vdW-DF2 predicts that tetragonal Ba<sub>2</sub>VO<sub>4</sub> in No. 139 has a total magnetic moment per atom of 0.14 μ_B/atom.
vdW-DF-C09 predicts that tetragonal BaMnAs in No. 129 has a total magnetic moment per atom of 0.63 μ_B/atom.
HSE06 gives tetragonal NbVF<sub>6</sub> in No. 139 (+1% strain along [110], no Poisson relaxation) a total magnetic moment per atom of 0.00 μ_B/atom.
LDA predicts that β-titanium tribromide in No. 193 (at p = 3 GPa) has a total magnetic moment per atom of 0.00 μ_B/atom.
r2SCAN predicts that Ga2CrN3 in C2/m has a total magnetic moment per atom of 0.00 μ_B/atom.
optB88-vdW gives cubic PbFeO<sub>3</sub> in No. 221 a total magnetic moment per atom of 0.70 μ_B/atom.
vdW-DF-cx gives trigonal RuCu<sub>3</sub>Ni<sub>2</sub> in No. 156 a total magnetic moment per atom of 0.18 μ_B/atom.
rev-vdW-DF2 predicts that tetragonal MnIr<sub>8</sub> in No. 139 has a total magnetic moment per atom of 0.14 μ_B/atom.
N12-SX predicts that tetragonal TiTaO<sub>4</sub> in No. 109 has a total magnetic moment per atom of 0.17 μ_B/atom.
r2SCAN+rVV10 gives cubic CrFe<sub>4</sub>Co in No. 216 (constrained to the CrFe<sub>4</sub>Pd lattice) a total magnetic moment per atom of 2.59 μ_B/atom.
HSE06+D3(BJ) gives rhombohedral Eu<sub>2</sub>CuZn in No. 160 a total magnetic moment per atom of 3.76 μ_B/atom.
TASK gives trigonal CoNi<sub>3</sub>Pt<sub>2</sub> in No. 156 a total magnetic moment per atom of 0.80 μ_B/atom.
LAK gives tetragonal Ag<sub>2</sub>Rh<sub>3</sub>Zn in No. 123 (constrained to the Ag<sub>2</sub>Cu<sub>3</sub>Zn lattice) a total magnetic moment per atom of 0.30 μ_B/atom.
PBEsol gives monoclinic Ca<sub>2</sub>VO<sub>3</sub> in No. 12 a total magnetic moment per atom of 0.00 μ_B/atom.
r2SCAN+SOC gives cubic NbNiCo<sub>4</sub> in No. 216 a total magnetic moment per atom of 0.97 μ_B/atom.
PBEsol+SOC gives tetragonal Ba<sub>3</sub>VSe<sub>5</sub> in No. 140 a total magnetic moment per atom of 0.11 μ_B/atom.
HSE12 gives tetragonal PdNi<sub>2</sub>Al in No. 123 (at p = 2.5 GPa) (remark: doubtful: the cell isn't fully relaxed) a total magnetic moment per atom of 0.23 μ_B/atom.
PBEsol predicts that rhombohedral TiO<sub>3</sub> in No. 166 has a total magnetic moment per atom of 0.50 μ_B/atom.
LDA+U gives monoclinic HfVSi<sub>2</sub>O<sub>7</sub> in No. 5 (at p = 1.5 GPa) a total magnetic moment per atom of 0.27 μ_B/atom.
HSE06 gives CuNbVO6 in P1 a total magnetic moment per atom of 0.11 μ_B/atom.
BLYP gives monoclinic Ni<sub>3</sub>PdAg in No. 15 a total magnetic moment per atom of 0.37 μ_B/atom.
HSE06 predicts that monoclinic FePtNi<sub>4</sub> in No. 10 has a total magnetic moment per atom of 1.21 μ_B/atom.
PBEsol+SOC predicts that cubic ordered Zr<sub>0.5</sub>Ti<sub>0.5</sub>Mn<sub>2</sub> in No. 216 has a total magnetic moment per atom of 0.41 μ_B/atom.
PBEsol gives orthorhombic Ti<sub>3</sub>NbC<sub>2</sub>N<sub>2</sub> in No. 25 a total magnetic moment per atom of 0.05 μ_B/atom.